Calculated properties

Task: estimate the r2SCAN result for Cd2GeO4 (C2/m).
Answer: hole mass (harmonic mean over directions) 1.806 m_e

Task: estimate the r2SCAN result for triclinic Al₂BeTe₂Se₂ (No. 1).
Answer: hole mass (harmonic mean over directions) 0.433 m_e, highest zone-centre vibration of the computed cell 471.0 cm⁻¹ and energy of mixing from BeAl2Te4 and BeAl2Se4 in the I-4 structure 19.07 meV/atom

Q: What does LMBJ give for SrCaS2O8 (P-3m1) (remark: doubtful)?
A: The hole mass (harmonic mean over directions) is 4.259 m_e.

Q: What does PBEsol give for rhombohedral AlInSc₂N₄ (No. 160)?
A: The hole mass (harmonic mean over directions) is 0.612 m_e, the shear modulus (Hill average) is 135.3 GPa, the Young's modulus (Hill average) is 334.8 GPa, the elastic constant C11 is 412.2 GPa and the elastic constant C12 is 127.7 GPa.

Q: What does PBEsol give for rhombohedral AlSc₃Mg₂O₈ (No. 166) (remark: doubtful)?
A: The hole mass (harmonic mean over directions) is 1.125 m_e.

Q: What does LMBJ give for rhombohedral ordered Zn₀.₂₅Cd₀.₇₅Te (No. 160)?
A: The hole mass (harmonic mean over directions) is 0.323 m_e.

Q: What does PBEsol give for RbVI3 (P63/mmc) (remark: not the ground state; doubtful)?
A: The hole mass (harmonic mean over directions) is 2.780 m_e.

Q: What does mTASK give for trigonal Na₆O₂S (No. 162) (remark: doubtful)?
A: The hole mass (harmonic mean over directions) is 6.590 m_e.

Task: estimate the WC result for half-Heusler IrTiSb (No. 216).
Answer: hole mass (harmonic mean over directions) 0.569 m_e, shear modulus (Hill average) 65.58 GPa, Young's modulus (Hill average) 174.4 GPa, elastic constant C11 248.8 GPa and elastic constant C12 132.2 GPa

Task: estimate the PBEsol result for Rb2NaTa3O9 (P-3m1) (remark: doubtful).
Answer: hole mass (harmonic mean over directions) 1.481 m_e

Task: estimate the r2SCAN result for orthorhombic Y₂S₂Se (No. 71).
Answer: hole mass (harmonic mean over directions) 0.706 m_e, shear modulus (Hill average) 28.11 GPa, Young's modulus (Hill average) 72.08 GPa, Poisson's ratio (Hill average) 0.282 and longitudinal speed of sound in a polycrystal 4.900 km/s

Task: estimate the PBEsol result for monoclinic Ga₂SSe₂ (No. 9).
Answer: hole mass (harmonic mean over directions) 0.455 m_e, shear modulus (Hill average) 22.42 GPa, Young's modulus (Hill average) 54.63 GPa, Poisson's ratio (Hill average) 0.218 and longitudinal speed of sound in a polycrystal 3.662 km/s

Task: estimate the PBEsol result for Ba2MgSeO6 (Fm-3m) (remark: doubtful).
Answer: hole mass (harmonic mean over directions) 1.308 m_e

Q: What does r2SCAN give for tetragonal ZnCdMg₂Se₄ (No. 121)?
A: The hole mass (harmonic mean over directions) is 0.408 m_e.

Q: What does r2SCAN give for half-Heusler IrNbGe (No. 216)?
A: The hole mass (harmonic mean over directions) is 0.650 m_e.

Task: estimate the r2SCAN result for MgCdO2 (I-42d).
Answer: hole mass (harmonic mean over directions) 1.021 m_e

Q: What does PBEsol give for AuAlSe2 (P42/m)?
A: The hole mass (harmonic mean over directions) is 0.583 m_e, the shear modulus (Hill average) is 7.04 GPa, the Young's modulus (Hill average) is 18.20 GPa, the elastic constant C11 is 17.67 GPa and the elastic constant C12 is 10.34 GPa.

Q: What does r2SCAN give for rhombohedral Cd₇S₄Se₃ (No. 160)?
A: The hole mass (harmonic mean over directions) is 0.393 m_e.

Task: estimate the PBEsol result for trigonal Ga₂SrGe₂O₈ (No. 147) (remark: doubtful).
Answer: hole mass (harmonic mean over directions) 5.482 m_e

Task: estimate the LDA result for orthorhombic ZnBeS₂ (No. 31) (remark: doubtful).
Answer: hole mass (harmonic mean over directions) 0.690 m_e

Q: What does N12 give for tetragonal AlAuS₂ (No. 122)?
A: The hole mass (harmonic mean over directions) is 0.791 m_e and the highest zone-centre vibration of the computed cell is 447.5 cm⁻¹.

Q: What does N12 give for monoclinic RhAlLi₂O₄ (No. 10) (remark: doubtful)?
A: The hole mass (harmonic mean over directions) is 4.545 m_e.

Q: What does r2SCAN+rVV10 give for trigonal AgScS₂ (No. 164)?
A: The hole mass (harmonic mean over directions) is 0.377 m_e.

Task: estimate the TM result for BaSn2S3 (P-3m1).
Answer: hole mass (harmonic mean over directions) 0.399 m_e